Relaxed structures from a DFT study of F on S's site in free-standing monolayer SnS (puckered)

They can include metastable forms and reference structures, such as a clean host or a free molecule. Learned potentials proposed many of the starting structures, and made any amorphous part.

A slab (FS49Sn50, charge -1), relaxed in r2SCAN+rVV10:
100
Lattice="19.7938 0 0 0 21.7673 0 0 0 19" pbc="T T F"
Sn 4.052 21.639 7.636
Sn 3.968 17.38 7.822
Sn 7.947 17.354 7.838
Sn 7.975 21.764 7.845
Sn 3.932 4.405 7.884
Sn 7.918 4.363 7.897
Sn 3.93 8.691 7.93
Sn 7.932 8.726 7.939
Sn 3.953 13.056 7.887
Sn 7.936 13.059 7.906
Sn 11.901 17.417 7.928
Sn 19.739 17.426 7.904
S 2.078 19.848 7.937
Sn 0.179 0.031 8.008
Sn 11.92 4.371 8.001
Sn 11.921 8.678 7.998
Sn 15.856 8.692 8.035
Sn 19.774 8.685 8
Sn 11.904 13.05 7.951
Sn 15.84 13.069 7.996
Sn 19.779 13.067 7.95
Sn 15.851 17.47 8.021
Sn 11.949 21.76 7.972
Sn 15.966 0.04 8.129
Sn 19.742 4.254 8.063
S 5.925 2.636 8.219
S 1.997 2.658 8.157
Sn 15.983 4.189 8.18
S 6.017 19.969 8.189
S 9.91 2.643 8.348
S 5.94 11.332 8.32
S 5.987 15.613 8.276
S 9.933 15.648 8.326
S 1.952 15.695 8.277
S 9.936 20.036 8.314
S 13.901 6.926 8.442
S 1.955 6.954 8.393
S 5.946 7.005 8.352
S 9.908 6.976 8.386
S 1.967 11.339 8.361
S 9.936 11.314 8.357
S 13.871 11.323 8.431
S 17.808 11.334 8.423
S 13.887 15.711 8.381
S 17.783 15.669 8.396
S 13.873 2.622 8.51
S 17.808 6.982 8.493
S 13.895 20.036 8.451
S 17.93 20.145 8.626
S 17.919 2.405 8.808
S 3.951 0.327 10.145
S 3.965 17.852 10.34
S 7.869 0.439 10.36
Sn 1.535 1.412 10.423
S 3.963 4.759 10.428
S 7.881 4.773 10.431
S 3.965 9.176 10.445
S 3.96 13.539 10.399
S 7.932 13.489 10.429
S 7.911 17.841 10.353
S 0.049 17.864 10.421
S 11.81 0.432 10.499
S 11.854 4.811 10.525
S 11.883 9.136 10.517
S 0.02 9.175 10.52
S 7.921 9.185 10.46
S 0.02 13.538 10.468
S 11.889 13.527 10.469
S 15.837 13.529 10.523
S 11.836 17.83 10.452
S 15.825 17.845 10.548
Sn 1.945 19.746 10.477
S 0.034 4.784 10.582
S 15.836 9.17 10.559
S 15.673 0.395 10.677
Sn 5.796 2.141 10.723
S 15.863 4.786 10.657
Sn 5.911 19.582 10.741
Sn 1.992 15.313 10.822
Sn 5.944 15.26 10.809
Sn 9.862 19.573 10.838
Sn 9.81 2.166 10.864
Sn 1.999 6.474 10.928
Sn 5.892 6.495 10.872
Sn 9.849 6.517 10.906
Sn 2 10.912 10.892
Sn 5.935 10.915 10.853
Sn 9.903 10.901 10.887
Sn 17.831 10.896 10.949
Sn 9.899 15.243 10.861
Sn 13.865 15.278 10.915
Sn 17.831 15.26 10.916
Sn 13.737 2.155 11.028
Sn 13.867 6.523 10.97
Sn 17.881 6.503 11.019
Sn 13.85 10.888 10.955
Sn 13.837 19.549 10.962
Sn 17.878 19.599 11.102
F 18.776 0.24 11.297
Sn 17.661 1.976 11.364

A slab (FS49Sn50, charge -1), relaxed in r2SCAN+rVV10:
100
Lattice="19.7938 0 0 0 21.7673 0 0 0 19" pbc="T T F"
Sn 0 4.407 7.735
Sn 7.914 4.315 7.932
Sn 11.88 4.316 7.932
Sn 4 4.384 7.88
Sn 15.795 4.384 7.878
Sn 0.001 8.746 7.887
Sn 3.975 8.735 7.893
Sn 7.931 8.721 7.907
Sn 11.863 8.721 7.906
Sn 15.82 8.734 7.892
Sn 3.957 13.093 7.932
Sn 7.923 13.062 7.907
Sn 11.873 13.061 7.907
Sn 15.839 13.091 7.93
Sn 0.001 13.12 7.953
Sn 3.957 17.403 8.016
Sn 7.922 17.42 7.965
Sn 11.874 17.423 7.964
Sn 15.84 17.406 8.015
Sn 3.895 21.669 8
Sn 15.902 21.668 7.998
Sn 7.886 21.751 8.004
Sn 11.908 21.752 8.003
S 1.992 2.677 8.143
S 17.804 2.678 8.143
Sn 0.001 17.511 8.093
Sn 0.001 0.165 8.212
S 13.873 2.598 8.35
S 1.985 7.002 8.285
S 5.945 6.992 8.328
S 9.897 6.972 8.331
S 13.85 6.992 8.327
S 17.811 7.001 8.284
S 5.931 11.338 8.329
S 9.898 11.302 8.315
S 13.865 11.337 8.328
S 1.98 11.354 8.342
S 17.816 11.353 8.34
S 5.965 15.654 8.336
S 13.833 15.658 8.334
S 5.922 2.599 8.352
S 9.898 2.591 8.373
S 1.96 15.688 8.425
S 9.899 15.686 8.369
S 17.835 15.689 8.423
S 5.913 20.001 8.442
S 9.897 20.04 8.413
S 13.882 20.001 8.44
S 1.895 20.068 8.637
S 17.902 20.068 8.638
S 0.001 4.8 10.281
S 3.945 4.79 10.413
S 7.911 4.803 10.446
S 11.884 4.803 10.445
S 15.848 4.79 10.411
S 0 9.167 10.415
S 3.956 9.157 10.42
S 7.919 9.161 10.43
S 11.877 9.16 10.429
S 15.839 9.156 10.419
S 7.928 13.472 10.425
S 11.87 13.473 10.424
S 3.859 0.483 10.484
S 7.888 0.46 10.514
S 11.909 0.459 10.514
S 15.937 0.482 10.482
S 0 13.494 10.485
S 3.973 13.503 10.458
S 15.823 13.502 10.456
S 4.025 17.702 10.527
S 15.77 17.704 10.527
S 7.927 17.842 10.499
S 11.87 17.843 10.498
Sn 1.644 2.024 10.588
Sn 18.153 2.02 10.588
S 0 17.765 10.654
Sn 1.967 6.513 10.802
Sn 17.828 6.512 10.802
Sn 9.898 10.91 10.85
Sn 5.845 2.193 10.889
Sn 9.898 2.164 10.909
Sn 13.951 2.194 10.887
Sn 5.917 6.53 10.852
Sn 9.898 6.535 10.857
Sn 13.877 6.53 10.851
Sn 1.98 10.894 10.862
Sn 5.941 10.896 10.857
Sn 13.854 10.895 10.856
Sn 17.815 10.894 10.86
Sn 1.988 15.235 10.944
Sn 9.899 15.181 10.889
Sn 17.807 15.233 10.943
Sn 5.921 15.274 10.88
Sn 13.876 15.274 10.877
Sn 9.897 19.585 10.93
Sn 5.885 19.498 10.956
Sn 13.909 19.501 10.954
Sn 1.866 19.614 11.17
Sn 17.924 19.611 11.169
F 0.001 20.837 11.265

A slab (FS49Sn50, charge -1), relaxed in r2SCAN+rVV10:
100
Lattice="19.7938 0 0 0 21.7673 0 0 0 19" pbc="T T F"
Sn 0.002 4.379 7.873
Sn 3.989 4.375 8.015
Sn 15.806 4.369 8.014
Sn 0 8.734 8.006
Sn 3.982 8.725 8.02
Sn 7.947 8.718 8.041
Sn 11.849 8.716 8.041
Sn 15.813 8.724 8.02
Sn 0.001 13.098 8.046
Sn 3.971 13.086 8.043
Sn 15.825 13.082 8.045
Sn 7.906 4.31 8.089
Sn 11.887 4.311 8.089
Sn 7.926 13.071 8.052
Sn 11.872 13.066 8.052
Sn 0 17.445 8.124
Sn 3.969 17.41 8.11
Sn 7.927 17.42 8.105
Sn 11.874 17.427 8.108
Sn 15.829 17.413 8.113
Sn 3.922 21.688 8.1
Sn 15.874 21.701 8.102
Sn 7.898 21.76 8.136
Sn 11.896 21.761 8.135
S 1.987 2.682 8.342
S 17.811 2.674 8.34
S 1.985 6.998 8.418
S 17.81 6.998 8.418
S 17.81 11.348 8.449
S 1.986 11.35 8.449
S 5.912 2.593 8.501
S 9.897 2.589 8.527
S 13.881 2.592 8.503
S 5.962 6.999 8.461
S 9.897 6.954 8.48
S 13.836 6.995 8.46
S 5.943 11.332 8.46
S 9.902 11.318 8.47
S 13.854 11.328 8.463
S 1.983 15.671 8.499
S 5.978 15.652 8.483
S 9.901 15.685 8.521
S 13.825 15.661 8.486
S 17.81 15.669 8.501
Sn 0.005 0.078 8.629
S 1.997 19.963 8.601
S 5.931 20.005 8.551
S 9.898 20.043 8.553
S 13.866 20.01 8.55
S 17.806 19.982 8.604
S 0 4.805 10.42
S 3.959 4.821 10.544
S 15.837 4.816 10.542
S 0.001 9.171 10.53
S 3.954 9.157 10.546
S 15.843 9.155 10.547
S 3.812 0.455 10.592
S 15.98 0.459 10.596
S 7.908 4.793 10.603
S 11.886 4.794 10.603
S 7.924 9.164 10.565
S 11.873 9.158 10.565
S 0.001 13.495 10.574
S 3.97 13.497 10.57
S 7.93 13.471 10.577
S 11.873 13.475 10.577
S 15.824 13.494 10.571
S 4.016 17.719 10.634
S 15.788 17.733 10.637
S 7.923 17.85 10.639
S 11.876 17.856 10.642
S 7.878 0.453 10.652
S 11.914 0.452 10.652
S 0 17.74 10.669
Sn 1.67 2.196 10.834
Sn 18.133 2.187 10.831
F 0.011 20.911 10.755
Sn 1.98 6.531 10.938
Sn 17.814 6.528 10.938
Sn 5.799 2.151 11.03
Sn 13.992 2.152 11.032
Sn 5.934 6.543 10.989
Sn 9.897 6.521 11.007
Sn 13.862 6.541 10.987
Sn 1.979 10.9 10.973
Sn 5.942 10.892 10.987
Sn 9.899 10.903 11.001
Sn 13.854 10.886 10.989
Sn 17.816 10.899 10.973
Sn 1.984 15.238 11.026
Sn 9.899 15.188 11.037
Sn 13.871 15.25 11.017
Sn 17.811 15.235 11.027
Sn 5.925 15.253 11.016
Sn 9.895 2.156 11.057
Sn 5.894 19.526 11.067
Sn 13.903 19.538 11.066
Sn 1.924 19.561 11.125
Sn 9.898 19.593 11.072
Sn 17.873 19.564 11.127

A slab (FS49Sn50, charge -1), relaxed in r2SCAN+rVV10:
100
Lattice="19.7938 0 0 0 21.7673 0 0 0 19" pbc="T T F"
Sn 3.974 13.032 7.931
Sn 19.773 13.038 7.935
Sn 3.935 17.413 7.928
Sn 7.893 17.401 7.921
Sn 11.835 17.418 7.928
Sn 15.806 17.417 7.894
Sn 19.783 17.353 7.863
Sn 3.906 0.003 7.985
Sn 7.869 0.035 8.022
Sn 11.822 -0.002 8.006
Sn 4.002 4.435 8.003
Sn 3.992 8.744 8.002
Sn 8.024 8.738 7.995
Sn 19.775 8.694 8.029
Sn 7.953 13.067 7.958
Sn 11.909 13.085 7.964
Sn 15.81 13.05 7.954
Sn 15.752 21.74 8.016
Sn 19.689 21.728 7.961
Sn 0.063 4.292 8.055
Sn 7.895 4.336 8.113
Sn 11.937 4.313 8.143
Sn 11.929 8.625 8.059
Sn 15.852 8.644 8.068
S 17.769 19.953 8.219
Sn 16 4.199 8.263
S 1.991 15.628 8.31
S 9.842 15.628 8.331
S 17.781 15.653 8.311
S 1.91 20.02 8.316
S 13.765 19.965 8.318
S 6.023 7.074 8.432
S 1.972 11.32 8.384
S 5.956 11.291 8.381
S 13.851 11.312 8.423
S 17.789 11.326 8.407
S 9.941 11.36 8.409
S 5.901 15.676 8.35
S 13.835 15.696 8.357
S 5.904 20.026 8.356
S 9.839 20.047 8.387
S 5.871 2.626 8.517
S 9.889 2.613 8.508
S 2.075 2.695 8.522
S 9.939 6.913 8.491
S 13.905 6.882 8.515
S 17.829 6.948 8.543
S 1.973 7.01 8.468
S 13.926 2.565 8.571
S 18.056 2.479 8.715
F 19.494 21.699 10.059
S 3.959 13.495 10.448
S 19.779 13.523 10.449
S 7.872 17.832 10.439
S 11.812 17.807 10.433
S 19.787 17.776 10.37
S 15.854 17.885 10.417
S 15.764 0.143 10.533
S 3.87 0.273 10.52
S 11.842 0.373 10.546
S 4.041 4.988 10.514
S 3.964 9.193 10.526
S 7.985 9.213 10.517
S 19.791 9.209 10.541
S 7.901 13.513 10.477
S 15.816 13.543 10.466
S 11.885 13.57 10.484
S 3.896 17.865 10.459
S 7.834 0.42 10.554
S 0.053 4.805 10.608
S 7.911 4.801 10.626
S 11.9 9.155 10.563
S 15.841 9.169 10.579
S 11.906 4.742 10.664
S 15.906 4.737 10.75
Sn 1.969 15.257 10.848
Sn 1.922 19.581 10.834
Sn 17.835 19.617 10.777
Sn 1.984 10.942 10.922
Sn 5.978 10.933 10.914
Sn 9.95 10.932 10.942
Sn 17.808 10.933 10.944
Sn 5.933 15.238 10.881
Sn 9.901 15.31 10.874
Sn 13.851 15.308 10.893
Sn 17.804 15.283 10.854
Sn 9.878 19.533 10.908
Sn 5.889 19.611 10.886
Sn 13.92 19.686 10.877
Sn 5.721 2.102 11.026
Sn 9.847 2.1 11.014
Sn 9.925 6.491 11.022
Sn 2.048 6.631 10.996
Sn 6.01 6.657 10.971
Sn 13.866 10.906 10.954
Sn 13.961 1.955 11.06
Sn 18.868 2.056 11.137
Sn 2.11 2.349 11.067
Sn 13.909 6.46 11.053
Sn 17.849 6.513 11.074

A slab (FS49Sn50, charge -1), relaxed in HSE06:
100
Lattice="19.8228 0 0 0 22.1929 0 0 0 19" pbc="T T F"
Sn 4.051 22.021 7.613
Sn 3.976 17.7 7.787
Sn 7.961 17.665 7.8
Sn 7.981 22.159 7.817
Sn 7.916 4.424 7.882
Sn 3.914 4.463 7.879
Sn 3.929 8.839 7.912
Sn 7.936 8.868 7.915
Sn 3.956 13.288 7.856
Sn 7.946 13.291 7.873
Sn 11.922 13.283 7.918
Sn 19.805 13.301 7.921
Sn 11.917 17.734 7.896
Sn 19.773 17.745 7.867
S 2.072 20.244 7.87
Sn 11.964 22.161 7.95
Sn 0.198 0.02 7.958
Sn 11.937 4.433 7.99
Sn 11.931 8.825 7.969
Sn 15.876 8.838 8.014
Sn 19.8 8.833 7.982
Sn 15.861 13.302 7.966
Sn 15.876 17.793 7.994
Sn 15.988 0.036 8.13
S 1.982 2.712 8.137
Sn 19.748 4.291 8.081
S 6.032 20.352 8.105
S 5.917 2.7 8.16
Sn 16.02 4.229 8.185
S 5.947 11.563 8.243
S 5.991 15.929 8.188
S 1.955 16.012 8.193
S 9.953 15.954 8.238
S 9.949 20.435 8.238
S 9.918 2.707 8.281
S 1.953 7.104 8.34
S 5.948 7.149 8.289
S 9.917 7.118 8.318
S 9.947 11.55 8.279
S 1.966 11.569 8.287
S 17.832 11.565 8.348
S 13.911 16.033 8.304
S 17.807 15.985 8.314
S 13.91 7.078 8.377
S 17.832 7.128 8.435
S 13.89 11.55 8.352
S 13.916 20.44 8.38
S 13.894 2.677 8.46
S 17.962 20.564 8.568
S 17.936 2.445 8.824
S 3.959 0.305 10.115
S 7.87 0.451 10.324
S 3.975 18.203 10.295
S 7.928 18.181 10.307
Sn 1.537 1.4 10.376
S 3.969 4.877 10.412
S 7.888 4.874 10.407
S 3.969 9.371 10.415
S 7.93 9.379 10.424
S 0.019 13.815 10.428
S 3.966 13.814 10.357
S 7.94 13.767 10.386
S 11.908 13.801 10.427
S 0.053 18.212 10.375
S 11.851 18.18 10.411
Sn 1.961 20.087 10.407
S 11.811 0.442 10.469
S 11.865 4.914 10.503
S 11.893 9.333 10.478
S 0.015 9.374 10.491
S 15.855 9.365 10.526
S 15.859 13.805 10.482
S 15.855 18.211 10.515
Sn 5.791 2.138 10.647
S 0.03 4.906 10.576
S 15.873 4.911 10.638
Sn 5.928 19.932 10.649
S 15.67 0.394 10.671
Sn 5.955 15.538 10.715
Sn 1.995 15.59 10.73
Sn 9.813 2.183 10.785
Sn 5.904 6.606 10.802
Sn 9.857 6.62 10.83
Sn 2 11.111 10.811
Sn 5.943 11.113 10.768
Sn 9.913 11.098 10.8
Sn 9.913 15.522 10.766
Sn 17.855 15.54 10.825
Sn 13.883 15.553 10.826
Sn 9.877 19.921 10.751
Sn 2.003 6.596 10.868
Sn 13.874 6.638 10.898
Sn 13.865 11.084 10.869
Sn 17.851 11.095 10.867
Sn 13.856 19.913 10.88
Sn 13.741 2.162 10.967
Sn 17.899 6.626 10.956
Sn 17.911 19.943 11.021
F 18.793 0.32 11.387
Sn 17.633 1.999 11.38

A slab (FS49Sn50, charge -1), relaxed in HSE06:
100
Lattice="19.8228 0 0 0 22.1929 0 0 0 19" pbc="T T F"
Sn 0 4.445 7.704
Sn 4.004 4.432 7.843
Sn 15.819 4.432 7.845
Sn 0 8.887 7.831
Sn 3.978 8.876 7.837
Sn 15.846 8.874 7.837
Sn 7.929 4.369 7.897
Sn 11.894 4.37 7.897
Sn 7.94 8.865 7.852
Sn 11.884 8.864 7.852
Sn 3.962 13.331 7.887
Sn 7.934 13.289 7.857
Sn 11.89 13.287 7.856
Sn 15.862 13.329 7.886
Sn 0 13.358 7.911
Sn 7.938 17.732 7.939
Sn 11.887 17.733 7.939
Sn 3.973 17.721 7.999
Sn 15.851 17.723 7.998
Sn 3.904 22.073 7.994
Sn 7.893 22.146 8.001
Sn 11.929 22.147 8.001
Sn 15.919 22.076 7.994
S 1.992 2.721 8.09
S 17.832 2.719 8.091
Sn 0 17.829 8.076
Sn 0 0.163 8.185
S 1.984 7.142 8.185
S 5.95 7.131 8.226
S 9.911 7.12 8.234
S 13.873 7.129 8.226
S 17.839 7.141 8.185
S 9.913 11.52 8.205
S 1.982 11.589 8.24
S 5.933 11.569 8.226
S 13.891 11.566 8.226
S 17.841 11.588 8.239
S 9.911 2.642 8.306
S 5.934 2.658 8.285
S 13.889 2.658 8.285
S 1.96 16.01 8.345
S 5.982 15.962 8.251
S 9.913 15.991 8.288
S 13.844 15.965 8.251
S 17.862 16.009 8.345
S 5.919 20.392 8.399
S 9.911 20.439 8.362
S 13.904 20.394 8.398
S 1.892 20.488 8.588
S 17.93 20.489 8.586
S 0 4.903 10.234
S 0 9.353 10.349
S 3.951 4.904 10.36
S 7.924 4.916 10.396
S 11.899 4.916 10.397
S 15.873 4.902 10.362
S 3.959 9.34 10.354
S 7.925 9.347 10.364
S 11.899 9.345 10.364
S 15.864 9.339 10.353
S 7.941 13.719 10.368
S 11.884 13.719 10.367
S 0 13.758 10.435
S 3.977 13.775 10.408
S 15.845 13.772 10.406
S 3.861 0.521 10.463
S 7.896 0.485 10.498
S 11.926 0.485 10.498
S 15.963 0.521 10.464
Sn 1.663 2.069 10.536
Sn 18.157 2.072 10.537
S 4.051 18.018 10.503
S 15.775 18.023 10.503
S 7.947 18.176 10.469
S 11.878 18.178 10.469
S 19.82 18.129 10.629
Sn 1.967 6.628 10.696
Sn 5.928 6.648 10.744
Sn 13.896 6.646 10.745
Sn 17.856 6.628 10.697
Sn 1.982 11.085 10.748
Sn 5.947 11.084 10.744
Sn 9.912 11.101 10.732
Sn 13.877 11.081 10.744
Sn 17.841 11.084 10.747
Sn 5.859 2.225 10.817
Sn 9.911 2.19 10.836
Sn 13.963 2.225 10.818
Sn 9.912 6.651 10.754
Sn 9.911 15.427 10.795
Sn 5.936 15.539 10.783
Sn 13.887 15.536 10.783
Sn 1.991 15.505 10.851
Sn 17.831 15.504 10.85
Sn 5.898 19.819 10.897
Sn 13.925 19.822 10.897
Sn 9.912 19.924 10.865
Sn 1.863 19.98 11.109
Sn 17.951 19.979 11.107
F 0.001 21.187 11.296

A slab (FS49Sn50, charge -2, net moment 1 μB), relaxed in r2SCAN+rVV10:
100
Lattice="19.7938 0 0 0 21.7673 0 0 0 19" pbc="T T F"
Sn 0.207 21.243 7.676
Sn 19.723 4.52 7.843
Sn 15.822 4.402 7.999
S 1.822 2.798 8.084
Sn 7.801 4.227 8.123
Sn 3.89 4.333 8.075
Sn 11.869 4.318 8.078
Sn 3.957 8.732 8.108
Sn 7.88 8.717 8.105
Sn 11.805 8.737 8.063
Sn 15.768 8.814 8.062
Sn 19.782 8.786 8.09
Sn 0.003 13.124 8.15
Sn 3.966 13.117 8.135
Sn 7.91 13.095 8.091
Sn 11.85 13.079 8.067
Sn 15.818 13.093 8.106
Sn 3.958 17.401 8.133
Sn 7.941 17.394 8.082
Sn 11.916 17.417 8.075
Sn 15.88 17.403 8.131
Sn 7.909 21.716 8.11
Sn 11.959 21.753 8.102
Sn 16.021 0.007 8.17
Sn 0.01 17.413 8.234
Sn 3.868 21.624 8.344
S 17.819 2.744 8.426
S 9.875 2.586 8.502
S 13.884 2.619 8.474
S 1.969 7.021 8.498
S 5.917 6.996 8.534
S 9.843 6.961 8.471
S 13.809 7.043 8.461
S 17.758 7.118 8.48
S 9.889 11.331 8.499
S 13.826 11.341 8.505
S 5.934 11.364 8.533
S 17.814 11.364 8.532
S 6.004 15.626 8.521
S 9.954 15.671 8.483
S 13.875 15.66 8.487
S 5.952 19.953 8.53
S 9.947 20.027 8.503
S 13.959 20.054 8.524
S 5.822 2.483 8.554
S 1.987 11.377 8.557
S 1.982 15.649 8.603
S 17.804 15.617 8.593
S 17.941 19.992 8.712
S 2.021 19.663 8.75
Sn 0.786 1.191 9.945
S 19.724 4.874 10.428
S 15.805 4.87 10.516
S 7.942 0.386 10.629
S 11.937 0.458 10.611
S 15.987 0.534 10.646
S 3.89 4.741 10.614
S 7.864 4.746 10.62
S 11.855 4.807 10.584
S 3.956 9.178 10.634
S 7.909 9.175 10.625
S 11.832 9.156 10.586
S 15.789 9.206 10.596
S 19.783 9.196 10.618
S 7.963 13.503 10.606
S 11.879 13.512 10.581
S 15.793 13.474 10.63
S 7.989 17.816 10.585
S 15.83 17.777 10.637
S 11.933 17.858 10.592
S -0.002 13.509 10.683
S 3.996 13.529 10.659
S 4.082 17.696 10.658
S 4.011 0.131 10.839
S 19.744 17.68 10.799
Sn 9.915 2.131 11.026
Sn 13.986 2.18 11.009
Sn 18.074 2.462 10.982
Sn 5.857 6.449 11.042
Sn 1.951 6.481 11.01
Sn 9.841 6.503 10.988
Sn 13.825 6.572 10.977
Sn 17.793 6.578 10.983
Sn 9.874 10.924 11.026
Sn 13.796 10.918 11.03
Sn 17.785 10.915 11.049
Sn 9.901 15.253 11.018
Sn 13.86 15.274 11.025
Sn 9.917 19.559 11.021
Sn 13.945 19.563 11.035
Sn 5.817 1.991 11.083
Sn 1.978 10.906 11.069
Sn 5.938 10.911 11.054
Sn 2.002 15.237 11.127
Sn 17.782 15.233 11.117
Sn 5.956 15.324 11.059
Sn 5.882 19.601 11.084
Sn 17.957 19.624 11.249
F 0.103 20.822 11.244
Sn 1.902 19.455 11.324

A slab (FS49Sn50, charge -2, net moment 1 μB), relaxed in r2SCAN+rVV10:
100
Lattice="19.7938 0 0 0 21.7673 0 0 0 19" pbc="T T F"
Sn 0.039 4.349 7.707
Sn 15.798 4.427 7.71
Sn 11.819 8.749 7.727
Sn 15.816 8.78 7.729
Sn 7.889 13.096 7.742
Sn 11.854 13.085 7.708
Sn 11.868 4.333 7.779
Sn 0.019 8.73 7.779
Sn 3.953 8.695 7.805
Sn 7.87 8.706 7.771
Sn 0.017 13.135 7.829
Sn 3.948 13.124 7.809
Sn 15.847 13.09 7.76
Sn 7.931 17.42 7.785
Sn 11.902 17.377 7.757
Sn 11.946 21.745 7.848
Sn 3.885 4.243 7.916
Sn 7.836 4.267 7.852
Sn 15.868 17.397 7.864
Sn 3.93 17.479 7.895
Sn 7.936 21.709 7.856
Sn 15.957 21.681 7.913
Sn 0.005 17.54 7.994
Sn 0.036 21.761 7.959
S 17.769 2.72 8.082
S 13.823 7.055 8.147
S 9.863 11.344 8.129
S 13.862 11.345 8.135
S 9.944 15.634 8.149
Sn 3.932 21.642 8.055
S 1.898 2.598 8.249
S 9.894 2.604 8.234
S 13.871 2.637 8.199
S 1.983 6.981 8.237
S 5.917 6.969 8.238
S 9.856 6.984 8.164
S 17.799 7.049 8.157
S 1.987 11.376 8.229
S 5.909 11.367 8.191
S 17.842 11.366 8.195
S 13.87 15.63 8.156
S 5.942 15.703 8.2
S 9.959 20.014 8.241
S 5.89 2.512 8.333
S 1.962 15.731 8.322
S 17.843 15.68 8.293
S 6.016 19.92 8.273
S 13.91 20.001 8.281
S 1.929 19.937 8.577
S 17.895 20.033 8.603
S 19.736 4.847 10.246
S 15.808 4.876 10.235
S 11.843 9.205 10.241
S 11.876 13.467 10.221
S 7.904 4.798 10.347
S 11.868 4.851 10.282
S -0.001 9.19 10.3
S 3.96 9.181 10.321
S 7.908 9.197 10.279
S 15.816 9.207 10.251
S 3.982 13.54 10.331
S 7.921 13.52 10.254
S 15.821 13.482 10.284
S 8.012 17.763 10.297
S 11.907 17.785 10.288
S 8 0.387 10.376
S 11.933 0.464 10.353
S 15.881 0.502 10.389
S 3.935 4.773 10.421
S 0.008 13.512 10.362
S 15.762 17.679 10.374
S 4.041 17.771 10.416
Sn 0.996 1.35 10.459
S 4.158 0.132 10.554
Sn 17.908 2.279 10.589
S 19.759 17.725 10.567
Sn 13.922 2.221 10.738
Sn 9.866 6.559 10.691
Sn 13.844 6.602 10.67
Sn 17.808 6.578 10.679
Sn 1.981 10.908 10.743
Sn 5.936 10.925 10.717
Sn 13.824 10.947 10.666
Sn 17.803 10.913 10.714
Sn 9.877 10.959 10.665
Sn 9.897 15.232 10.684
Sn 5.94 15.329 10.735
Sn 13.865 15.25 10.702
Sn 9.937 2.156 10.76
Sn 1.952 6.486 10.761
Sn 5.892 6.503 10.766
Sn 1.993 15.248 10.829
Sn 17.795 15.23 10.806
Sn 9.914 19.5 10.753
Sn 13.903 19.472 10.784
Sn 5.892 19.621 10.832
Sn 5.915 2.008 10.856
Sn 1.892 19.517 11.113
Sn 17.904 19.571 11.12
F 19.748 20.776 11.293

A slab (FS49Sn50, charge -2, net moment 1 μB), relaxed in r2SCAN+rVV10:
100
Lattice="19.7938 0 0 0 21.7673 0 0 0 19" pbc="T T F"
Sn 0.039 4.341 7.713
Sn 15.793 4.427 7.707
Sn 7.864 8.7 7.746
Sn 11.814 8.749 7.703
Sn 15.814 8.781 7.706
Sn 7.882 13.103 7.722
Sn 11.847 13.092 7.687
Sn 15.841 13.097 7.74
Sn 7.836 4.267 7.848
Sn 11.868 4.329 7.776
Sn 0.016 8.73 7.758
Sn 3.949 8.691 7.782
Sn 0.013 13.144 7.812
Sn 3.943 13.133 7.793
Sn 7.923 17.435 7.788
Sn 11.895 17.384 7.757
Sn 3.879 4.234 7.92
Sn 15.859 17.401 7.863
Sn 3.922 17.497 7.904
Sn 7.935 21.715 7.868
Sn 15.95 21.68 7.928
Sn 11.944 21.753 7.862
Sn 0.012 0.007 7.989
Sn 19.792 17.554 7.999
S 17.765 2.723 8.086
S 9.853 6.983 8.145
S 17.797 7.048 8.139
S 13.818 7.058 8.128
S 9.852 11.35 8.103
S 13.857 11.351 8.11
S 9.936 15.643 8.142
S 13.858 15.631 8.148
Sn 3.932 21.656 8.065
S 9.894 2.605 8.24
S 13.872 2.636 8.207
S 1.979 6.981 8.22
S 5.91 6.963 8.217
S 1.983 11.384 8.205
S 5.903 11.375 8.167
S 17.838 11.374 8.172
S 5.933 15.722 8.196
S 5.89 2.514 8.34
S 1.893 2.585 8.277
S 1.957 15.745 8.319
S 17.839 15.689 8.287
S 6.015 19.928 8.287
S 9.957 20.021 8.254
S 13.904 20.006 8.295
S 1.92 19.957 8.586
S 17.881 20.027 8.62
S 15.803 4.891 10.229
S 19.734 4.86 10.245
S 11.836 9.213 10.214
S 15.812 9.213 10.225
S 7.912 13.521 10.237
S 11.866 13.46 10.201
S 7.902 4.81 10.339
S 11.866 4.864 10.274
S 3.956 9.185 10.296
S 7.901 9.199 10.252
S 19.789 9.197 10.276
S 0.005 13.513 10.347
S 3.978 13.542 10.315
S 15.816 13.48 10.266
S 8.008 17.763 10.302
S 11.9 17.78 10.291
S 8.003 0.396 10.389
S 11.933 0.474 10.369
S 15.881 0.506 10.404
S 3.931 4.785 10.417
S 15.746 17.662 10.376
S 4.031 17.782 10.427
Sn 0.986 1.354 10.489
S 4.163 0.144 10.563
Sn 17.901 2.291 10.596
Sn 9.871 10.964 10.639
Sn 13.819 10.953 10.642
S 19.755 17.728 10.574
Sn 13.925 2.228 10.747
Sn 1.949 6.502 10.748
Sn 5.889 6.516 10.75
Sn 9.864 6.571 10.676
Sn 13.84 6.618 10.655
Sn 17.804 6.594 10.665
Sn 1.978 10.914 10.72
Sn 5.932 10.928 10.693
Sn 17.799 10.92 10.691
Sn 9.892 15.227 10.674
Sn 13.859 15.247 10.692
Sn 5.935 15.329 10.728
Sn 9.938 2.166 10.768
Sn 1.988 15.249 10.823
Sn 17.79 15.227 10.797
Sn 9.91 19.497 10.763
Sn 13.896 19.461 10.794
Sn 5.889 19.623 10.844
Sn 5.919 2.016 10.865
Sn 1.877 19.532 11.118
Sn 17.888 19.559 11.136
F 19.714 20.775 11.313
